{"compound": "a free-standing (100) film of 6 cation layers cut from monoclinic (P21/c) Hf0.5Zr0.5O2", "system": "Hf and Zr in alternate planes, with 1 × (O replaced by 2 F) on each face per 27 Å² cell", "method": "one-shot HSE06 on r2SCAN+rVV10 orbitals and geometries", "remark": "this method missed its lab check; the k-mesh can miss a band edge", "ionisation energy (from the bulk band edge, mean of both faces) [eV]": 9.77}
{"compound": "vacuum-separated ZrO2 (-111) slab containing 3 cation layers and constructed from the monoclinic structure (space group P21/c)", "system": "with 4 adsorbed H2O per face in a 44 Å² surface unit cell", "method": "one-shot HSE06 on r2SCAN+rVV10 orbitals and geometries", "remark": "this method missed its lab check; some molecules are loosely bound and turn easily; sensitive to the arrangement of H; the k-mesh can miss a band edge", "ionisation energy (from the bulk band edge, face with the higher vacuum level) [eV]": 6.37}
{"compound": "isolated TiO2(100) slab of 8 cation layers cleaved from bulk anatase (I41/amd)", "system": "2×1 cell with per-face substitution 2 × (3 O ⟶ 2 N), 72 Å² cell area", "method": "r2SCAN+rVV10", "remark": "the same calculation in HSE06 missed its lab check; the k-mesh can miss a band edge", "ionisation energy (from the bulk band edge, mean of both faces) [eV]": 6.76}
{"compound": "a free-standing (100) film of 6 cation layers cut from polar orthorhombic (Pca21) ZrO2", "system": "polar axis c, 1×2 cell, bare, doped with 1 Ba for Zr and 1 O vacancy per 51 Å² cell, dopants in the middle layers", "method": "r2SCAN+rVV10", "remark": "not checked against measurements; the k-mesh can miss a band edge", "ionisation energy (face with the higher vacuum level) [eV]": 7.57, "ionisation energy (face with the lower vacuum level) [eV]": 6.75, "electron affinity (face with the higher vacuum level) [eV]": 4.30, "electron affinity (face with the lower vacuum level) [eV]": 3.47, "calculated band gap (counting any surface states) [eV]": 3.3}